Calculated properties

We ran PET-MAD-S 1.6 (machine-learned potential) on a Sb atom occupying a Ge lattice site in Ag2GeSSe2 [Cmc21] (1 in 6) and found that its energy of substitution is 0.48 eV. When Te substituting for Se in Pb4S3Se [Pmmm] (1 in 4) is calculated with HSE06 (remark: doubtful: it includes the strain energy of another functional's geometry), the energy of substitution is 0.62 eV. We ran r2SCAN on a Ge atom occupying a Sn lattice site (next to 3 Se and 3 Te) in Pb5Sn2Se2Te5 [Cm] (1 in 6) and found that its energy of substitution is 0.66 eV. We ran HSE06 on a Zn atom occupying an Al lattice site in Pt2PdAl [P4/mbm] (1 in 8) and found that its energy of substitution is 1.43 eV. We ran HSE06 on Lu substituting for Sc (15-fold site) in Sc5Si3 [P63/mcm] (1 in 30) and found that its energy of substitution is 0.14 eV. We ran PBEsol on an As atom occupying a S lattice site in Zn3SSe2 [Cc] (1 in 6) and found that its energy of substitution is 2.42 eV. When Sb substituting for S in InS [Pnnm] (1 in 16) is calculated with r2SCAN (remark: doubtful), the energy of substitution is 2.40 eV. When a Pb atom occupying an In lattice site in indium(I) selenide (In2Se) [P63/mmc] (1 in 16) is calculated with r2SCAN+SOC, the energy of substitution is 0.45 eV. When a Cl atom occupying an O lattice site (site 3 of 5) in SrBiVO5 [P-1] (1 in 20) is calculated with HSE06, the energy of substitution is 2.43 eV. When an I atom occupying a Te lattice site in Sc2TeSe [P63/mmc] (1 in 8) is calculated with r2SCAN+SOC (remark: doubtful: it includes the strain energy of another functional's geometry), the energy of substitution is 1.11 eV. When an Al atom occupying a Si lattice site (site 1 of 6) in PdNi2Si3 [P4mm] (1 in 24) is calculated with MACE-MPA-0 (machine-learned potential), the energy of substitution is -0.58 eV. We ran r2SCAN+D3(BJ) on an I atom occupying a Te lattice site (6-fold site) in Sb8Te3 [C2/m] (1 in 9) and found that its energy of substitution is 0.15 eV. We ran r2SCAN on a Ni atom occupying a Pd lattice site (12-fold site) in MnPd5Ga [P4/mmm] (1 in 20) (remark: doubtful: it includes the strain energy of another functional's geometry) and found that its energy of substitution is 0.59 eV. When an Au atom occupying a Ta lattice site in L12 TaCo3 (1 in 8) is calculated with PBEsol, the energy of substitution is 3.25 eV. We ran HSE06 on a Sn atom occupying a Ga lattice site (next to 1 As and 3 P) in InGa3P3As [Amm2] (1 in 12) (remark: doubtful: it includes the strain energy of another functional's geometry) and found that its energy of substitution is 2.00 eV. We ran HSE06 on Cu substituting for Au (site 1 of 2) in YAu3 [Pmmn] (1 in 24) (remark: doubtful: it includes the strain energy of another functional's geometry) and found that its energy of substitution is 0.63 eV. We ran r2SCAN on a Se atom occupying a N lattice site in antiperovskite tetracobalt nitride (1 in 8) (remark: doubtful: it includes the strain energy of another functional's geometry) and found that its energy of substitution is 4.13 eV. We ran rSCAN on a Cd atom occupying a Ge lattice site in wurtzite-derived magnesium germanium nitride (1 in 8) (remark: doubtful: it includes the strain energy of another functional's geometry) and found that its energy of substitution is 5.53 eV. We ran PBEsol on a P atom occupying a Te lattice site in CuAlSeTe [Cc] (1 in 10) and found that its energy of substitution is 0.43 eV. When a P atom occupying a S lattice site in Ge4SSe3 [P21] (1 in 4) is calculated with r2SCAN (remark: doubtful: it includes the strain energy of another functional's geometry), the energy of substitution is 1.53 eV. We ran r2SCAN+D3(BJ)-ATM on a N atom occupying an O lattice site in ilmenite-type cadmium metastannate (1 in 24) (remark: doubtful: it includes the strain energy of another functional's geometry) and found that its energy of substitution is 4.80 eV. When Te substituting for Ge in ilmenite-type ZnGeO3 [R-3] (1 in 8) is calculated with SOGGA (remark: doubtful: it includes the strain energy of another functional's geometry), the energy of substitution is 3.67 eV. When a Ga atom occupying a Sn lattice site (next to 11 Ag and 1 Sn) in Ag8Sn3 [C2/m] (1 in 9) is calculated with r2SCAN+SOC (remark: doubtful: it includes the strain energy of another functional's geometry), the energy of substitution is -0.12 eV. When C substituting for N (next to 4 Al) in Sc2Al3N5 [Imm2] (1 in 25) is calculated with HSE06 (remark: doubtful: it includes the strain energy of another functional's geometry), the energy of substitution is 4.72 eV. We ran PBEsol on a W atom occupying a Pt lattice site in PtIn2 [Fm-3m] (1 in 8) and found that its energy of substitution is 4.36 eV. When a Si atom occupying a Sb lattice site in La5Ni2Sb [Fmmm] (1 in 4) is calculated with PBEsol, the energy of substitution is 0.89 eV. We ran r2SCAN on a Ga atom occupying an Al lattice site in BaAl [R-3m] (1 in 14) and found that its energy of substitution is -0.48 eV. We ran MACE-MPA-0 (machine-learned potential) on a Sn atom occupying a Nb lattice site in cubic Laves phase NbCr2 (1 in 8) and found that its energy of substitution is 0.23 eV. We ran LDA on an In atom occupying a Tl lattice site in Tl2AlF5 [Cmcm] (1 in 8) (remark: doubtful: it includes the strain energy of another functional's geometry) and found that its energy of substitution is 0.47 eV. When a Sr atom occupying a K lattice site (site 2 of 2) in K2PbHgCl6 [R3] (1 in 6) is calculated with LDA (remark: doubtful: it includes the strain energy of another functional's geometry), the energy of substitution is -0.53 eV. We ran MACE-MPA-0 (machine-learned potential) on a Ge atom occupying a Sb lattice site in BaRh2Sb [R-3m] (1 in 8) and found that its energy of substitution is 0.22 eV. When In substituting for Au in Mg3Au [P63cm] (1 in 6) is calculated with HSE06, the energy of substitution is 1.28 eV.